DFT results

Crystal & System & Functional & Remark & Reaction energy (electronic) [eV] & ΔG_rxn (200 °C, each gas at 1 bar) [eV] & ΔG_rxn (300 °C, each gas at 1 bar) [eV] & ΔG_rxn (400 °C, each gas at 1 bar) [eV] \\
\hline
reaction Rh(Me-amd)(CO)2(g) + 5/2 O3(g) → Rh(s) + CH3NC(CH3)NCH2(g) + 2 CO2(g) + 5/2 O2(g) + 1/2 H2O(g) & Me-amd: N,N'-dimethylacetamidinate & RPBE//rev-vdW-DF2 & this method missed its lab check, putting depositions too far uphill & -8.60 & -10.15 & -10.47 & -10.79 \\
reaction Co(CO)3(NO)(g) + Si2H6(g) → CoSi2(s) + 3 CO(g) + 1/2 H2(g) + NH3(g) + H2O(g) & - & RPBE//rev-vdW-DF2 & this method missed its lab check, putting depositions too far uphill & -1.95 & -3.79 & -4.21 & -4.63 \\
reaction Ir(EtCp)(cod)(g) + Al(CH3)3(g) → IrAl(s) + 18/7 cyclo[C(CCH2)CHCHCHCH](g) + 51/7 H2(g) & cod: 1,5-cyclooctadiene & optB88-vdW//rev-vdW-DF2 & this method missed its lab check, putting depositions too far uphill & 6.84 & 0.34 & -0.70 & -1.75 \\
reaction Mo(N(CH3)2)4(g) + 2 Si2H6(g) → Mo(s) + 4 SiH3N(CH3)2(g) & - & r²SCAN+rVV10//rev-vdW-DF2 & this method missed its lab check, putting depositions too far uphill & -3.07 & -3.77 & -3.93 & -4.08 \\